Cs2MgCdP2 (P-4m2, tetragonal), substitutional antimony impurity at the cadmium site, 1-in-8 replacement; rev-vdW-DF2 (remark: doubtful: it includes the strain energy of another functional's geometry); substitution energy E_sub: 1.89 eV
Mg2Pd3Si (R-3m, rhombohedral), substitutional bismuth impurity at the silicon site, 1-in-4 replacement; SCAN+rVV10 (remark: doubtful: it includes the strain energy of another functional's geometry); substitution energy E_sub: 1.90 eV
HfTiGe2O8 (Pm, monoclinic), substitutional fluorine impurity at the oxygen site (site 7 of 8), 1-in-32 replacement; HSE06; substitution energy E_sub: -0.07 eV
Mg2Ga (P-62m), Cd substituting for Mg (next to 6 Ga and 6 Mg), 1 in 24; PBEsol; substitution energy E_sub: -0.04 eV
Y5Sn3 (P63/mcm, hexagonal), substitutional strontium impurity at the yttrium site (15-fold site), 1-in-20 replacement; BEEF-vdW (remark: doubtful: it includes the strain energy of another functional's geometry); substitution energy E_sub: 0.63 eV
AgCuNiSn (Ama2, orthorhombic), substitutional gold impurity at the copper site, 1-in-8 replacement; PBEsol; substitution energy E_sub: 0.07 eV
Nb2Pd4InGa (Pmmm, orthorhombic), substitutional zinc impurity at the palladium site, 1-in-16 replacement; AM05 (remark: doubtful: it includes the strain energy of another functional's geometry); substitution energy E_sub: 0.91 eV
Sc2GeTe (R3m), Sb substituting for Te, 1 in 7; r2SCAN+SOC (remark: doubtful: it includes the strain energy of another functional's geometry); substitution energy E_sub: 1.09 eV